Computed values

formula  symmetry  theory  remark  highest-frequency Γ mode without LO–TO splitting [cm-1]
RhCu4Al5  C2/m  MACE-MPA-0 (machine-learned potential)  without LO-TO splitting  378
BaAg2Ge3  P6/mmm  SevenNet-l3i5 (machine-learned potential)  without LO-TO splitting  131
Pd2CoIn  P4/mmm  MACE-MPA-0 (machine-learned potential)  without LO-TO splitting  187
GeGaPSe  P3m1  BLYP+D3  without LO-TO splitting  347
Co2CuAl  P4/mmm  DFT (PBEsol)  without LO-TO splitting  347
Ba2Lu2O5  P4/mmm  SOGGA  without LO-TO splitting  727
Pd3CoPtNi5  Pm  PET-OMat-S (machine-learned potential)  without LO-TO splitting  250
HfVO4  P-42_1m  PET-OMat-S (machine-learned potential)  without LO-TO splitting  776